Simulation summary

* CaAg3Ga3 (#11): SevenNet-l3i5 (machine-learned potential) ΔE_f -0.3 eV atom⁻¹
* ordered Hf2NiAs0.25P0.75 (#8): PBEsol ΔE_f -1.0 eV atom⁻¹
* TaMo3Se6Te2 (#187): rMS-RPBEl (remark: doubtful: it includes the strain energy of another functional's geometry) ΔE_f -0.5 eV atom⁻¹
* Y7Co2Te2 (Imm2): r2SCAN ΔE_f -0.6 eV atom⁻¹
* Pd2B (#58): vdW-DF (remark: doubtful: it includes the strain energy of another functional's geometry) ΔE_f -0.2 eV atom⁻¹
* Zr2HfNbSi4Bi4 (I4mm): PET-OMAD-S (machine-learned potential) ΔE_f -0.4 eV atom⁻¹
* SrCuBi (P4/nmm): r2SCAN ΔE_f -0.6 eV atom⁻¹
* Ag2TeI6 (P-31m), sheet, 1 layer: r2SCAN (remark: doubtful: it includes the strain energy of another functional's geometry) ΔE_f -0.4 eV atom⁻¹
* MnCuGa (#187): HSE06 (remark: doubtful: it includes the strain energy of another functional's geometry) ΔE_f -0.1 eV atom⁻¹
* ordered Ta0.5Nb0.5Rh3Co3Al (#44): PBEsol ΔE_f -0.3 eV atom⁻¹
* TaNiGa (#107): r2SCAN ΔE_f -0.3 eV atom⁻¹
* ordered ZnSe0.2Te0.8 (#82): MS1 (remark: doubtful: it includes the strain energy of another functional's geometry) ΔE_f -0.5 eV atom⁻¹
* ScHfNi (#62): mBEEF (remark: doubtful: it includes the strain energy of another functional's geometry) ΔE_f -0.4 eV atom⁻¹
* Pt2NiZn (#139): MACE-MPA-0 (machine-learned potential) ΔE_f -0.3 eV atom⁻¹
* CuAs2Se (#156): MACE-MPA-0 (machine-learned potential) (remark: doubtful: it includes the strain energy of another functional's geometry) ΔE_f 0.0 eV atom⁻¹
* ZnRe2O8 (P-3m1): LDA (remark: doubtful: it includes the strain energy of another functional's geometry) ΔE_f -1.9 eV atom⁻¹
* MnPdNiGa (#119): HSE06 (remark: doubtful: it includes the strain energy of another functional's geometry) ΔE_f -0.6 eV atom⁻¹
* FeCo5 (#189): MACE-MPA-0 (machine-learned potential) ΔE_f 0.0 eV atom⁻¹
* V2CS (#166): HSE06 (remark: doubtful: it includes the strain energy of another functional's geometry) ΔE_f -0.8 eV atom⁻¹
* Ir5In3 (#65): PET-OMAD-S (machine-learned potential) ΔE_f 0.1 eV atom⁻¹
* Au2SnSb (#166): HSE06 (remark: doubtful: it includes the strain energy of another functional's geometry) ΔE_f 0.0 eV atom⁻¹
* Cu5AgSn2Sb2 (Pm): PBEsol ΔE_f 0.1 eV atom⁻¹
* Cs2PbSnGeTe4 (#8): HSE06 ΔE_f -0.6 eV atom⁻¹
* Ni3Si4 (#166): r2SCAN+rVV10 (remark: doubtful: it includes the strain energy of another functional's geometry) ΔE_f -0.4 eV atom⁻¹
* ZrTi2N3 (#12): WC ΔE_f -2.1 eV atom⁻¹
* Ca6NiAs2 (#189): HSE06 (remark: doubtful: it includes the strain energy of another functional's geometry) ΔE_f -0.7 eV atom⁻¹
* Pt4SSe4Te3 (Pm): r2SCAN (remark: doubtful: it includes the strain energy of another functional's geometry) ΔE_f -0.4 eV atom⁻¹
* K3F2Br (Immm): PET-MAD-S 1.6 (machine-learned potential) ΔE_f -2.7 eV atom⁻¹
* PbIn2O4 (Fd-3m): MACE-MPA-0+D3(BJ) (machine-learned potential) ΔE_f -1.6 eV atom⁻¹
* Zr2PdZn2 (#127): HSE06 (remark: doubtful: it includes the strain energy of another functional's geometry) ΔE_f -0.4 eV atom⁻¹
* NbW4Mo (C2/m): LDA (remark: doubtful: it includes the strain energy of another functional's geometry) ΔE_f 0.0 eV atom⁻¹
* Ta3Al2C (#213): WC (remark: doubtful: it includes the strain energy of another functional's geometry) ΔE_f -0.5 eV atom⁻¹